Crystal, System, Method, Remark, Result
interstitial hydrogen near the interface between HfSiO₄ and Si(001), "3.7 Å into the Si from interface 1, the upper (001) face of Si against HfSiO4, bonded to 2 Si at charge +1, bonded to 1 Si at charge -1, Fermi level at the VBM of Si, against H2 molecules", hybrid DFT (HSE06), one site in one model; not checked against measurements, defect formation energy in charge state 0 1.50 eV
adsorbed CH₃CHI on Me-amd-precovered (3.1 nm⁻²) Ru(0001), "1.59 nm² cell, Me-amd: N,N'-dimethylacetamidinate", rev-vdW-DF2, this method missed its lab check on clean surfaces, "formation energy (gas-phase references: CH₄, HI, H₂) 2.62 eV"
Al(CH3)2 adsorbed on Al-terminated γ-TiAl(110) precovered with 17.5 F per nm², 1.37 nm² cell, RPBE//rev-vdW-DF2, the same calculation in rev-vdW-DF2 missed its lab check on clean surfaces; the surface itself rearranges; the layer has a lower arrangement that the search missed; the search may have missed a lower arrangement of the layer; may include a further rebuilding of the surface, "formation energy relative to Al(s), CH₄(g) and H₂(g) 0.31 eV"
a Si vacancy near the interface of SiO2 on relaxed Si0.75Ge0.25(001), "3.8 Å into the Si0.75Ge0.25 from interface 1, at a site bonded to 1 Ge + 3 Si, Fermi level at the VBM of Si0.75Ge0.25, against Si", DFT (r2SCAN), one site in one model; includes a wider rearrangement of the stack; the carrier is trapped on other atoms nearby; its rebonding leaves an atom further out short of a bond; the defect moves or rebonds away from this site; not checked against measurements, defect formation energy in charge state -2 3.90 eV
interstitial Cl in amorphous In-Ga oxide (In:Ga = 1:2), "at a site where it rests at charge -1 as a chloride ion, with Cl bonded to In at 2.50 Å, In at 2.77 Å, Fermi level at the conduction band minimum, against ½Cl2", DFT (r2SCAN), a learned potential made the glass; not checked against measurements; one site in one model; includes a lasting rearrangement of the glass, formation energy in charge state -1 -0.56 eV
Ni(CH3N(CH3)CH2CHN(CH3)CH3)Cl2 adsorbed on Ni/Si-terminated NiSi(010) (axes b < a < c), -, r2SCAN+rVV10//rev-vdW-DF2, "the same calculation in rev-vdW-DF2 missed its lab check; some starts fell apart, so it may be short-lived", "reaction energy of formation from solid nickel and the gases CH₄, NH₃, HCl and H₂ 2.65 eV"
O_i in low-density a-InGaZnO₄ (ρ = 5.24 g/cm³), "at a site where it rests at charge 0 as a peroxide ion, with O bonded to Zn at 1.96 Å, Zn at 2.10 Å, In at 2.23 Å, and O bonded to Zn at 2.01 Å, In at 2.32 Å, Fermi level at the conduction band minimum, against ½O2", HSE06 (relaxed in HSE06), "a learned potential made the glass; not checked against measurements, and a related check on crystals missed; one site in one model; a lower form exists", formation energy in charge state -2 -1.35 eV
CHC(O)CCO adsorbed on Ir(100), -, RPBE//rev-vdW-DF2, the same calculation in rev-vdW-DF2 missed its lab check, "formation energy (gas-phase references: CH₄, H₂O, H₂) 6.41 eV"
Al(hfac)I adsorbed on Al/Cu-terminated η2-CuAl(001) (axes b < c < a), hfac: hexafluoroacetylacetonate, RPBE//rev-vdW-DF2, the same calculation in rev-vdW-DF2 missed its lab check, "formation energy with respect to solid Al and gas-phase HI, H₂O, CH₄, HF and H₂ 7.77 eV"
CH₃NC(CH₃)N surface species on a NiAl(100) slab with aluminum termination, -, r2SCAN+rVV10//rev-vdW-DF2, the same calculation in rev-vdW-DF2 missed its lab check, "formation energy (gas-phase references: CH₄, NH₃, H₂) 1.27 eV"
AlH(Me-amd) adsorbed on Al-terminated Ni2Al3(10-11), "Me-amd: N,N'-dimethylacetamidinate", rev-vdW-DF2, this method missed its lab check, "formation energy referenced to solid Al and gas-phase CH₄, NH₃ and H₂ 1.62 eV"
an O vacancy near the interface of SiO2 on Si(001) (model 3), "0.4 Å into the amorphous SiO2 from interface 1, at a site bonded to 2 Si, Fermi level at the VBM of Si, against O2 molecules", HISS, one site in one model; not checked against measurements, defect formation energy in charge state +2 7.25 eV; defect formation energy in charge state +1 7.63 eV; defect formation energy in charge state 0 5.27 eV
oxygen interstitial (O_i) in a-In-Ga-Zn-O with In:Ga:Zn = 2:1:2, "at a site where it rests at charge 0 as a peroxide ion, with O bonded to Zn at 2.10 Å, In at 2.20 Å, In at 2.23 Å, and O bonded to In at 2.30 Å, In at 2.41 Å, In at 2.44 Å, Fermi level at the conduction band minimum, against ½O2", DFT (r2SCAN), "a learned potential made the glass; not checked against measurements, and a related check on crystals missed; a single hole may be bound too weakly; one site in one model", formation energy in charge state -1 0.04 eV
near-interface O interstitial at Al₂SiO₅ on GaN(0001), "3.1 Å into the amorphous Al2SiO5 from interface 2, the N face, (000-1), of GaN against Al2SiO5, bonded to 1 Al + 1 O at charge +1, bonded to 1 Al + 1 Si at charge -2, Fermi level at the VBM of GaN, against O2 molecules", HISS, one site in one model; the defect moves or rebonds away from this site; not checked against measurements, defect formation energy in charge state -1 3.16 eV
W_Hf near the amorphous HfO₂/WS₂ monolayer heterointerface, "5.7 Å into the amorphous HfO2 from interface 1, at a site bonded to 6 O, Fermi level at the VBM of monolayer WS2, against bcc W and hcp Hf", r2SCAN+rVV10, one site in one model; not checked against measurements, defect formation energy in charge state +2 2.36 eV; defect formation energy in charge state +1 3.87 eV; defect formation energy in charge state 0 5.97 eV
RhO(cod) adsorbed on Rh(100), "cod: 1,5-cyclooctadiene", optB88-vdW//rev-vdW-DF2, the same calculation in rev-vdW-DF2 missed its lab check, "formation energy referenced to solid Rh and gas-phase CH₄, H₂O and H₂ 6.44 eV"
atomic H adsorbed on Ru/Si-terminated CsCl-type RuSi(110) precovered with 10.3 H per nm², lateral cell area: 0.97 nm², RPBE//rev-vdW-DF2, the same calculation in rev-vdW-DF2 missed its lab check on clean surfaces; an adsorbed state may be short-lived, formation energy relative to H₂(g) 0.03 eV; weakening of adsorption relative to the clean surface (positive if weaker) 0.12 eV
O replacing N near the interface between an Al₂O₃ overlayer and GaN(0001), "1.1 Å into the GaN from interface 2, the N face, (000-1), of GaN against Al2O3, at a site bonded to 1 Al + 3 Ga, Fermi level at the VBM of GaN, against O2 molecules and N2 molecules", hybrid DFT (HSE06), one site in one model; not checked against measurements, defect formation energy in charge state +1 -4.73 eV; defect formation energy in charge state -1 3.16 eV
V_O near the a-Al₂O₃/β-Ga₂O₃(-201) interface, "1.1 Å into the β-Ga2O3 from interface 1, at a site bonded to 3 Ga, Fermi level at the VBM of β-Ga2O3, against O2 molecules", hybrid DFT (HSE06), one site in one model; not converged with the cell's size; not checked against measurements, defect formation energy in charge state +2 -0.57 eV
ZrF on Al-terminated ZrAl₃(110) with the ZrAl₃-type (D0₂₃) structure, -, r2SCAN+rVV10//rev-vdW-DF2, the same calculation in rev-vdW-DF2 missed its lab check, "formation energy relative to Zr(s), HF(g) and H₂(g) -2.24 eV"
"CCCC–ScSi(010) adsorption system (scandium/silicon surface termination, Miller indices in the c < a < b setting)", -, r2SCAN+rVV10//rev-vdW-DF2, the same calculation in rev-vdW-DF2 missed its lab check, formation energy with CH₄(g) and H₂(g) as reference states 7.47 eV
Ti on Hf's site near the interface of monoclinic HfO2(001) on amorphous SiO2, "0.8 Å into the monoclinic HfO2 from interface 2, at a site bonded to 7 O, Fermi level at the VBM of monoclinic HfO2, against hcp Ti and hcp Hf", hybrid DFT (HSE06), one site in one model; a lower electronic state wasn't relaxed; a hybrid's energy for a metal is a doubtful reference; not checked against measurements, defect formation energy in charge state -2 12.19 eV
C on Si's site near the interface of nitrided SiO2 on the polar faces of 4H-SiC, "1.9 Å into the amorphous SiO2 from interface 2, the C face, (000-1), of 4H-SiC against nitrided SiO2, at a site bonded to 4 O, Fermi level at the VBM of 4H-SiC, against graphite and Si", HISS, one site in one model; includes a wider rearrangement of the stack; its rebonding leaves an atom further out short of a bond; involves a charge that breaks a bond of the interface's own; not converged with the cell's size; not checked against measurements, defect formation energy in charge state -1 8.97 eV; defect formation energy in charge state -2 11.63 eV
SiH2I adsorbed on Si-terminated tetragonal WSi2(112) precovered with 14.5 F per nm², 1.24 nm² cell, optB88-vdW//rev-vdW-DF2, the same calculation in rev-vdW-DF2 missed its lab check on clean surfaces; the surface itself rearranges; the layer rearranges into a lower form than its reference; the layer has a lower arrangement that the search missed; may include a further rebuilding of the surface, "formation energy (gas-phase references: SiH₄, HI, H₂) -0.72 eV"
O interstitial in amorphous In-Zn-O (In:Zn = 2:1), "site hosting a peroxo group at defect charge 0, each O bound to two In (2.21, 2.37 Å for one and 2.18, 2.18 Å for the other), Fermi level at the bottom of the conduction band, with respect to 1/2 O₂", DFT (r2SCAN), "a learned potential made the glass; not checked against measurements, and a related check on crystals missed; one site in one model; includes a lasting rearrangement of the glass", formation energy in charge state 0 0.42 eV; formation energy in charge state -2 -0.42 eV
adsorbed SiFN(CH₃)₂ on Co/Si-terminated CoSi₂(110), -, rev-vdW-DF2, this method missed its lab check; the surface itself rearranges, "E_form relative to CH₄, NH₃, SiH₄, HF and H₂ gases -0.74 eV"
Pt(CH₂CHCH₂)(CH₂CHCH) on Pt(111), -, optB88-vdW//rev-vdW-DF2, the same calculation in rev-vdW-DF2 missed its lab check, "formation energy relative to Pt(s), CH₄(g) and H₂(g) 4.79 eV"
interstitial H near the pseudomorphic In₀.₅Ga₀.₅As/InP(001) interface, "8.9 Å into the In0.5Ga0.5As from interface 1, bonded to 1 As at charge +1, bonded to 1 Ga at charge -1, Fermi level at the VBM of In0.5Ga0.5As, against H2 molecules", DFT (r2SCAN), one site in one model; not checked against measurements, defect formation energy in charge state +1 0.80 eV; defect formation energy in charge state 0 1.61 eV; defect formation energy in charge state -1 1.85 eV
CuH on the Al/Cu-terminated (101) facet of the θ phase of CuAl₂, -, rev-vdW-DF2, this method missed its lab check, reaction energy for formation from Cu(s) and H₂(g) -0.10 eV
Hf(HN(CH3)2)(N(CH3)2)2(NH2)Cp adsorbed on Hf/N-terminated HfN(100), -, RPBE//rev-vdW-DF2, the same calculation in rev-vdW-DF2 missed its lab check, "formation energy referenced to solid Hf and gas-phase CH₄, NH₃ and H₂ 11.22 eV"
an Al vacancy near the interface of SiO2 on the polar faces of Al0.25Ga0.75N, "3.1 Å into the Al0.25Ga0.75N from interface 1, the metal face, (0001), of Al0.25Ga0.75N against SiO2, at a site bonded to 4 N, Fermi level at the VBM of Al0.25Ga0.75N, against fcc Al", HISS, one site in one model; not converged with the cell's size; a hybrid's energy for a metal is a doubtful reference; not checked against measurements, defect formation energy in charge state -2 13.27 eV
O interstitial near the amorphous HfO₂/amorphous In₂O₃ interface, "0.0 Å into the amorphous HfO2 from interface 1, bonded to 1 Hf + 2 O at charge +2, bonded to 2 Hf + 1 In at charge -2, Fermi level at the VBM of amorphous In2O3, against O2 molecules", hybrid DFT (HSE06), one site in one model; not checked against measurements, defect formation energy in charge state +1 -0.20 eV; defect formation energy in charge state 0 0.80 eV; defect formation energy in charge state -2 4.53 eV